compound; space group; system; functional; remark; result
a-InGaZnO (In:Ga:Zn = 3:1:1); -; Zn atom (bonded to 4 O at 1.88 to 2.07 Å), defect-free, quenched sample 2; r2SCAN with semicore states; "such values missed their lab check; a learned potential made the glass"; ⁶⁷Zn quadrupole coupling constant (C_Q) 23.1 MHz
B20 CoSi; P213; r2SCAN structure; GGA-PBEsol; -; ⟨vF⟩ 1.78 ×10⁵ m/s
OsSi; Pm-3m; off-center Cl on Os's site; r2SCAN meta-GGA; not checked against measurements; "formation energy relative to the most stable Cl site in the extreme Os-rich limit, where a native defect has zero formation energy 1.52 eV; formation energy relative to the most stable Cl site in the extreme Si-rich limit, where a native defect has zero formation energy 0.00 eV; E_f − E_f,min for Cl sites at mid-range chemical potentials 0.00 eV"
amorphous gallium zinc oxide with an atomic Ga:Zn ratio of 1:5; -; "Zn atom (neighbours O at 1.94, 2.02 and 2.02 Å; nearest metal Zn at 2.73 Å; 1.82 Å from the defect) at an O vacancy (charge +1; the missing O was bonded to 1 Ga and 2 Zn; nearest metals Zn at 1.7 Å, Zn at 1.8 Å, Ga at 2.5 Å, Zn at 2.7 Å and Zn at 2.8 Å)"; HSE06 on r2SCAN geometries; "not checked against measurements; a learned potential made the glass; the isotropic part lacks core polarization; this form is never the stable one in HSE06"; "A_iso(⁶⁷Zn) 219 MHz; smallest-magnitude ⁶⁷Zn A-tensor principal component 207 MHz; intermediate-magnitude principal value of the ⁶⁷Zn hyperfine tensor 209 MHz; largest-magnitude principal value of the ⁶⁷Zn hyperfine tensor 240 MHz"
organosilicate glass (SiCOH) with two methyl groups to three Si (modelled as Si27C18O45H54); -; reaction Si-O + H2S → Si-SH + H-O of one molecule with one Si-O bond, at one 1.63 Å bond picked as typical, with the attacked Si bonded to 3 O and 1 C, and the leaving O to 2 Si at an angle of 148° to the bond; r2SCAN on r2SCAN+rVV10 geometries; "barely checked against measurements; the glass is a bond-switching model; probably about 0.2 eV too low, to judge by coupled cluster on molecules"; "ETS (vs. free gas + empty glass) 2.29 eV; activation barrier ΔE‡ referenced to the molecule's most stable precursor state at the bond 2.02 eV"
HCl/α-cristobalite SiO2(101) with 4.9 Si–CH3 nm⁻²; -; coverage 0.61 per nm², intact; rev-vdW-DF2//r2SCAN+rVV10; not checked against measurements; adsorption energy, negative when adsorption is favourable -0.31 eV
second transition state in the aqueous oxidation of the Si-Si bond of SiH(OH)2-SiH3 (a cluster model of silicon) by H2O2; -; "3 further explicit waters, etchant at 1 mol/L, multistep oxidation; at this point: Si-O forms, Si-Si breaks, O-O breaks and 2 H transfers"; B3LYP-D4/C-PCM; -; "Si–Si(leaving group) distance 2.438 Å; magnitude of the unstable-mode frequency 462 cm-1"
the gas-phase dissociative ionization e⁻ + SnH2 → SnH⁺ + H + 2 e⁻; -; -; ωB97M-V//ωB97X-D3(BJ); not checked against measurements; thermodynamic threshold energy at 0 K 9.85 eV
adsorbed SiCl on Si–Ti-terminated C54-TiSi2(131) (lattice constants ordered a < b < c); -; -; r2SCAN+rVV10//rev-vdW-DF2; "the same calculation in rev-vdW-DF2 missed its lab check; some starts fell apart, so it may be short-lived"; energy of formation from SiH4(g), HCl(g) and H2(g) -1.91 eV
one Sr atom on free-standing monolayer 1T-SnS2 with two S vacancies, one in each face and as close as they can be; -; -; HSE06+rVV10 on r2SCAN+rVV10 geometries; the same calculation in r2SCAN+rVV10 missed its lab check; "depth of the deepest binding site below the free-atom energy (positive if bound) 5.01 eV; relative energy of the deepest site (zero: adatom on pristine sheet) -1.25 eV"
ordered Si0.5Ge0.5; F-43m, #216; Ge knock-on, bonded to 4 Si, 144-atom cell at 0 K, kicked along [-0.2 -1 -0.57], 29° from pointing at a bonded neighbour, on a line that passes 1.2 Å from the Si atom 2.1 Å ahead, one trajectory after a recoil of 22.6 eV; r2SCAN molecular dynamics; -; "number of germanium vacancies remaining 0.00; number of silicon vacancies remaining 1; final N_int + N_off-site + N_antisite 1; N_repl (same-species replacements) 0.00; final displacement of the primary knock-on atom 0.3 Å"
stack of two identically oriented GaS monolayers with a lateral offset midway between those of AbbA BccB and AbbA CaaC; -; sites lettered from the bottom, anions in capitals, doped by two symmetric gates, carriers at 300 K, atoms held fixed; r2SCAN+rVV10; not checked against measurements; "electronic free energy relative to AbbA BccB stacking with 3×10¹³ holes per cm² 13.76 meV per unit cell; electronic free energy relative to AbbA BccB stacking with 1×10¹³ holes per cm² 13.48 meV per unit cell; electronic free energy relative to AbbA BccB stacking with 0.3×10¹³ holes per cm² 13.31 meV per unit cell; electronic free energy relative to AbbA BccB stacking with no carriers 13.23 meV per unit cell; electronic free energy relative to AbbA BccB stacking with 0.3×10¹³ electrons per cm² 13.26 meV per unit cell; electronic free energy relative to AbbA BccB stacking with 1×10¹³ electrons per cm² 13.29 meV per unit cell"
clean W(110); -; "reaction [C4H10O3Si]H* + MoCl5 → [C4H10O3Si]MoCl4* + HCl at a full inhibitor layer of butyltrihydroxysilane (bound by Si(nBu)(OH)3 → SiC4H11O3* + ½ H2; 5.4 per nm²), 1.48 nm² cell"; r2SCAN+rVV10; not checked against measurements; ΔE_rxn (separated reactants → separated products) 0.53 eV
a-InGaZnO (In:Ga:Zn = 2:1:1); -; "O atom (bonded to 2 In and 1 Ga; 2.81 Å from the defect) at interstitial H (charge +1; as a hydroxyl; nearest metals Ga at 2.4 Å, In at 2.7 Å, In at 2.8 Å, Ga at 2.9 Å and Zn at 3.0 Å)"; r2SCAN meta-GGA; "such values missed their lab check; a learned potential made the glass"; "¹⁷O quadrupolar coupling constant C_Q 5.02 MHz; EFG asymmetry parameter η 0.87"
clean Cu(111); -; inhibitor layer of aniline (bound by aniline → C6H6N* + ½ H2), 1.48 nm² cell; r2SCAN+rVV10; "this method missed its lab check on layers' densities and losses; the full layer is unfavourable at 200 °C and 100 Pa"; saturated surface coverage, with filling stopped when sites run out or the energy gain per further molecule is more than 0.5 eV below that of the first 5.4 molecules per nm²
bare monoclinic HfO2(-111); -; band of the antisymmetric C-H stretch of CH3 bonded to Si (6 modes per cell) at the reacting site after the step SiMe3(NMe2) → SiMe3* + NMe2*, 1.3 nm² cell; r2SCAN+rVV10; "such values missed their lab check in r2SCAN+rVV10; the product may have lower forms"; "position of the band's lowest-lying mode in the harmonic approximation 3078 cm-1; ω_harm (highest mode of the band) 3118 cm-1"
an adatom of Si on free-standing monolayer h-BN; -; -; r2SCAN+rVV10; not checked against measurements; formation energy when neutral (from diamond-structure Si) 4.06 eV
a-InGaZnO4 (cooled at 3 K/ps) with interstitial H; -; 168-atom sample no. 5; r2SCAN meta-GGA; "a learned potential made the glass; the activation energy is too high, to judge by measurements"; percolation barrier for migration, referenced to the deepest site, charge +1 1.16 eV
heavily doped Ge (Fd-3m) with In substituting for 1.85% of the host atoms (8.1×10²⁰ cm⁻³); -; periodic array of neutral dopants, at the undoped r2SCAN lattice, no spin-orbit coupling, conduction band edge taken at L; TASK on r2SCAN geometries; not checked against measurements; "VBM position above EF 0.391 eV; EC − EF 1.058 eV"
the reaction Hf(N(CH3)2)4(NH)* → Hf(N(CH3)2)4* + NH* on Hf/N-terminated HfN(100); -; -; rev-vdW-DF2; the program warned about an electronic state; "r(Hf···N) of the scissile bond in the transition structure 3.58 Å; magnitude of the TS imaginary frequency with the slab atoms held fixed 164 cm-1; q_ads(TS), net Bader charge -1.57 e; change in forward activation energy on including zero-point energy -0.02 eV"
gaseous c-C4F8; -; name: octafluorocyclobutane; r2SCAN-D4//ωB97X-D3(BJ); -; adiabatic IP 10.78 eV
amorphous TiO2 with 4.1 OH/nm²; -; "reaction O-H* + TiCl4 → O-TiCl3* + HCl at a full inhibitor layer of butanethiol (bound by BuSH + OH* → C4H9S* + H2O; 2.7 per nm²), 1.46 nm² cell, gas at 10 Pa"; transition-state theory on optB88-vdW//r2SCAN+rVV10; "not checked against measurements; an unconfirmed saddle; one patch of a glass that a learned potential made; with estimated vibrations"; "Arrhenius activation energy of the reaction from the adsorbed state at 250 °C 0.81 eV; common logarithm of the forward reaction rate coefficient (per second, from the adsorbed state) at 250 °C 5.3; log10 of the back-reaction rate constant in s⁻¹ at 250 °C 12.6; decadic logarithm of the reaction probability per incident molecule at 250 °C 0.0"
Si-O bond breaking by acid hydrolysis (H3O⁺, aqueous) in the SiF3-OSi(OH)3 cluster model of SiO2; -; 3 further explicit waters, etchant at 1 mol/L, associative path; LC-ωPBE-D3(BJ)/SMD//B3LYP-D4; "this method missed its lab check; probably too high, as the hydronium must stay beside the bond"; "effective activation Gibbs energy at 25 °C (maximum rise above the lowest preceding minimum, reactants included) 72.7 kJ/mol; lg(k/s⁻¹) per bond from Eyring theory at 25 °C and c(etchant) = 1 mol/L 0.1"
the aqueous cleavage of the Ga-N bond of [Ga(OH)3-NH2]⁻ (a cluster model of GaN in an alkali) by OH⁻; -; 3 further explicit waters, etchant at 1 mol/L, hydrolysis; r2SCAN-D4/SMD//B3LYP-D4; "this method missed its lab check; the change with temperature is unreliable; continuum solvation is poor at so high a charge; the metal has fewer neighbors than in many solids, so may react far more easily than its film; the metal may hold too few waters; ωB97M-V's barriers on metals are below measured ones"; lg(k/s⁻¹) per bond from Eyring theory at 80 °C and c(etchant) = 1 mol/L 10.1